* cubic PbHfO3 (Pm-3m, no. 221), input space group Pmmm, No. 47: PET-MAD-S 1.6 (machine-learned potential) energy relative to the Pm-3m structure 0.00 meV/atom
* Na1 Nb1 O3 (R3m, no. 160): SCAN (remark: doubtful: it includes the strain energy of another functional's geometry) energy relative to the Pm-3m structure -10.83 meV/atom
* tetragonal perovskite BaTiO3: MACE-MPA-0+D3(BJ) (machine-learned potential) energy relative to the Pm-3m structure -4.50 meV/atom
* tetragonal perovskite PbTiO3: DFT-PBE (remark: doubtful: it includes the strain energy of another functional's geometry) energy relative to the Pm-3m structure -36.39 meV/atom